Relaxed structures from a DFT study of the aqueous cleavage of the Si-O bond of SiF3-OSiH3 (a cluster model of SiO2) by H3PO4; 6 further explicit waters

They can include metastable forms and fragments. Learned potentials proposed many of the starting structures.

The reactants' complex (3 F, 18 H, 11 O, 1 P and 2 Si atoms, singlet), relaxed in B3LYP-D4 in a continuum of water:
35
pbc="F F F"
F 0.628 -1.953 2.45
Si -0.802 -2.515 2.049
F -1.011 -3.693 3.117
F -1.951 -1.499 2.457
O -0.907 -3.187 0.628
Si -0.962 -3.53 -0.989
O -0.376 -0.388 0.525
P -1.41 0.332 -0.321
O -2.181 1.411 0.543
O -0.893 0.942 -1.599
O -2.543 -0.754 -0.616
O 1.136 -0.238 -2.918
O 0.828 3.023 -1.142
O -0.567 3.339 1.249
O 1.94 -0.649 -0.508
O 0.911 1.279 2.356
O 2.731 1.636 0.294
H -0.235 -4.807 -1.173
H -2.374 -3.694 -1.393
H -0.303 -2.463 -1.763
H 1.008 -0.626 -0.07
H -1.607 2.205 0.817
H 0.931 3.617 -1.9
H -3.221 -0.468 -1.251
H 0.309 0.175 -2.551
H 0.844 -1.053 -3.355
H 0.209 2.305 -1.427
H -0.001 2.761 1.808
H -0.052 3.435 0.416
H 1.735 -0.559 -1.507
H 2.358 0.256 -0.216
H 0.996 0.94 3.26
H 0.418 0.595 1.846
H 2.25 1.604 1.153
H 2.165 2.219 -0.268

The products' complex (3 F, 18 H, 11 O, 1 P and 2 Si atoms, singlet), relaxed in B3LYP-D4 in a continuum of water:
35
pbc="F F F"
F -0.791 -3.007 0.141
Si 0.453 -2.024 -0.304
F 1.223 -2.364 1.156
F -0.4 -1.701 -1.767
O 3.485 1.255 0.063
Si 4.291 0.237 -0.977
O -0.077 1.95 0.785
P 0.337 0.599 1.281
O -0.539 0.048 2.443
O 0.268 -0.396 0.076
O 1.777 0.561 1.89
O 1.846 3.134 -0.785
O -2.679 -0.431 -1.562
O -3.041 0.172 1.966
O -3.423 -2.045 0.313
O 1.721 -2.568 -1.211
O -2.515 1.781 -0.338
H 3.496 0.024 -2.21
H 4.481 -1.039 -0.253
H 5.611 0.809 -1.341
H -1.561 0.09 2.277
H 1.089 2.817 -0.235
H -3.271 -0.661 1.497
H 2.958 2.026 -0.311
H 2.046 4.025 -0.459
H -2.578 0.501 -1.107
H -3.088 -1.058 -0.869
H -1.772 -0.807 -1.735
H 2.505 0.802 1.226
H -4.192 -2.63 0.224
H -3.082 0.854 1.264
H -2.636 -2.623 0.354
H 2.48 -2.871 -0.692
H -2.822 2.575 -0.801
H -1.598 1.967 0

An intermediate (3 F, 18 H, 11 O, 1 P and 2 Si atoms, singlet), relaxed in B3LYP-D4 in a continuum of water:
35
pbc="F F F"
F -0.738 0.786 -2.562
Si 0.064 -0.571 -2.088
F -0.357 -1.296 -3.56
F 1.638 -0.751 -2.485
O -0.77 -1.71 -1.218
Si -1.501 -3.141 -1.655
O 2.692 -0.588 0.399
P 1.695 0.611 0.305
O 2.583 1.706 -0.377
O 0.507 0.262 -0.613
O 1.157 1.046 1.645
O -1.316 1.707 1.451
O -1.968 -0.731 1.178
O 0.086 -1.176 2.968
O 1.707 -2.725 1.428
O -1.25 2.923 -0.852
O 1.332 3.932 -0.745
H -2.674 -2.893 -2.524
H -1.947 -3.765 -0.389
H -0.536 -4.031 -2.337
H 2.306 -1.459 0.78
H 2.114 2.604 -0.512
H -1.537 -1.032 0.349
H -0.315 1.539 1.593
H -1.378 2.206 0.57
H -1.686 0.747 1.294
H -1.366 -1.048 1.891
H 0.515 -0.333 2.695
H 0.07 -1.177 3.937
H 1.171 -3.222 0.791
H 1.062 -2.317 2.057
H -1.997 3.475 -1.133
H -1.159 2.218 -1.524
H 1.417 4.526 0.017
H 0.379 3.679 -0.774

An intermediate (3 F, 18 H, 11 O, 1 P and 2 Si atoms, singlet), relaxed in B3LYP-D4 in a continuum of water:
35
pbc="F F F"
F -2.657 -1.443 2.071
Si -1.655 -0.462 1.135
F -0.379 -0.754 2.242
F -2.071 0.945 1.938
O -2.9 -0.278 -0.072
Si -4.412 -0.927 -0.148
O -0.042 2.657 -0.786
P -0.385 1.18 -1.186
O -1.829 1.269 -1.806
O 0.607 0.61 -2.157
O -0.475 0.331 0.095
O 2.029 0.361 2.044
O 1.883 2.878 0.912
O -1.115 -2.102 0.266
O 3.096 -0.808 0.016
O 3.23 1.065 -1.69
O 1.071 -1.897 -1.231
H -4.376 -2.41 -0.172
H -5.011 -0.444 -1.418
H -5.266 -0.479 0.979
H 0.732 2.763 -0.124
H -2.449 0.709 -1.232
H 2.282 0.987 -1.977
H 1.127 -0.026 2.163
H 2.487 0.255 2.893
H 1.667 3.53 1.596
H 1.942 2.013 1.385
H 2.356 -1.359 -0.401
H -1.05 -2.871 0.855
H -0.276 -2.069 -0.285
H 2.704 -0.375 0.858
H 3.252 -0.04 -0.666
H 3.764 0.855 -2.472
H 1.23 -2.6 -1.881
H 0.891 -1.064 -1.744

An intermediate (3 F, 18 H, 11 O, 1 P and 2 Si atoms, singlet), relaxed in B3LYP-D4 in a continuum of water:
35
pbc="F F F"
F -0.615 -2.455 -0.845
Si 0.464 -1.168 -1.105
F 1.713 -2.01 -0.291
F 0.993 -1.818 -2.563
O 1.746 0.213 -1.298
Si 3.415 0.092 -1.037
O -0.43 1.994 1.055
P -0.206 0.584 1.51
O -1.42 0.068 2.385
O -0.039 -0.464 0.419
O 1.057 0.554 2.444
O 0.776 2.552 -1.289
O -2.998 0.139 -1.001
O -2.674 -1.734 0.853
O -2.885 2.466 0.049
O -0.703 -0.164 -1.921
O 2.083 -1.834 2.419
H 3.958 1.386 -1.506
H 3.943 -1.024 -1.842
H 3.708 -0.088 0.399
H -1.957 -0.638 1.924
H 0.32 2.491 -0.409
H -3.311 -2.411 1.13
H 1.357 1.177 -1.357
H 1.465 3.226 -1.183
H -3.523 2.617 0.763
H -3.054 -0.546 -0.272
H -2.029 0.017 -1.418
H 1.489 -0.364 2.518
H -1.999 2.385 0.491
H -1.962 -2.192 0.356
H -3.019 1.07 -0.56
H -0.706 -0.277 -2.882
H 2.01 -1.992 1.454
H 3.033 -1.855 2.611

An intermediate (3 F, 18 H, 11 O, 1 P and 2 Si atoms, singlet), relaxed in B3LYP-D4 in a continuum of water:
35
pbc="F F F"
F -0.698 -2.111 -0.878
Si 0.727 -1.205 -0.746
F 1.341 -2.275 0.424
F 1.436 -2.085 -1.992
O 2.114 -0.148 -0.641
Si 3.572 -0.252 -1.411
O 1.398 1.699 0.948
P 0.111 0.956 1.425
O -1.04 1.974 1.339
O -0.107 -0.272 0.56
O 0.239 0.528 2.914
O 1.453 -1.714 3.093
O -2.582 0.457 -1.922
O -3.314 0.99 1.676
O 0.979 2.401 -2.095
O -0.011 -0.042 -1.988
O -3.094 -1.265 0.172
H 4.397 0.862 -0.881
H 3.43 -0.087 -2.878
H 4.251 -1.537 -1.122
H -3.484 0.782 2.608
H 1.88 1.078 0.291
H -3.273 0.117 1.207
H 0.953 -2.382 3.588
H 1.433 -2.013 2.156
H -2.703 1.374 -1.63
H -2.936 -0.096 -1.187
H -1.011 0.111 -1.953
H 0.724 -0.375 3.054
H 1.063 2.696 -1.173
H -2.007 1.587 1.516
H 0.35 3.02 -2.499
H 0.403 0.874 -2.039
H -2.232 -1.681 -0.042
H -3.76 -1.966 0.11

An intermediate (3 F, 18 H, 11 O, 1 P and 2 Si atoms, singlet), relaxed in B3LYP-D4 in a continuum of water:
35
pbc="F F F"
F -0.593 -2.439 -0.852
Si 0.504 -1.176 -1.072
F 1.733 -1.996 -0.249
F 1.014 -1.796 -2.538
O 1.713 0.225 -1.292
Si 3.396 0.145 -1.083
O -0.413 2.002 1.102
P -0.204 0.58 1.517
O -1.408 0.045 2.389
O -0.082 -0.432 0.377
O 1.08 0.503 2.415
O 0.711 2.521 -1.282
O -2.991 0.16 -1.064
O -2.655 -1.77 0.926
O -2.866 2.603 0.071
O -0.711 -0.173 -1.981
O 2.018 -1.914 2.485
H 3.887 1.449 -1.575
H 3.918 -0.966 -1.899
H 3.728 -0.024 0.345
H -1.94 -0.674 1.928
H 0.28 2.483 -0.386
H -3.225 -2.475 1.269
H 1.301 1.197 -1.342
H 1.392 3.21 -1.22
H -3.501 2.758 0.786
H -3.072 -0.494 -0.336
H -1.696 -0.022 -1.584
H 1.468 -0.432 2.521
H -1.997 2.457 0.519
H -1.95 -2.207 0.403
H -3.019 1.056 -0.63
H -0.777 -0.362 -2.931
H 2.007 -2.077 1.519
H 2.952 -1.966 2.744

The products' complex (3 F, 18 H, 11 O, 1 P and 2 Si atoms, singlet), relaxed in B3LYP-D4 in a continuum of water:
35
pbc="F F F"
F 1.345 -2.801 1.519
Si 0.577 -1.374 1.485
F -0.729 -2.043 2.301
F 0.672 -0.201 2.602
O -0.187 2.404 0.41
Si -1.445 2.446 1.486
O 0.505 -1.757 -2.162
P -0.404 -0.742 -1.394
O -0.047 0.69 -1.628
O -1.825 -1.151 -1.853
O -0.339 -1.088 0.137
O -3.714 -0.249 -0.454
O -3.433 -1.474 1.934
O 2.102 -0.672 0.81
O 2.463 1.816 0.664
O 2.588 1.374 -2.073
O 3.011 -1.242 -1.612
H -2.596 3.199 0.925
H -0.939 3.144 2.69
H -1.901 1.082 1.84
H 1.499 -1.628 -2.041
H -0.22 1.789 -0.371
H -2.624 -0.773 -1.294
H -3.657 -0.708 0.429
H -4.587 -0.473 -0.814
H -3.886 -2.33 1.967
H -2.486 -1.685 2.059
H 2.245 0.367 0.795
H 2.521 -1.037 -0.02
H 1.539 2.162 0.703
H 2.685 1.863 -0.293
H 1.614 1.212 -2.056
H 2.764 1.915 -2.857
H 3.098 -0.302 -1.917
H 3.79 -1.732 -1.916
